DFT results

| crystal | theory | remark | harmonic Gibbs free energy of adsorption at 10 Pa and 200 °C [eV] | harmonic Gibbs free energy of adsorption at 10 Pa and 300 °C [eV] | harmonic Gibbs free energy of adsorption at 10 Pa and 400 °C [eV] |
|---|---|---|---|---|---|
| AlF₂I adsorbed on Al-terminated D023-ZrAl₃(110) | optB88-vdW//rev-vdW-DF2 | the same calculation in rev-vdW-DF2 missed its lab check on binding energies | -1.07 | -0.79 | -0.52 |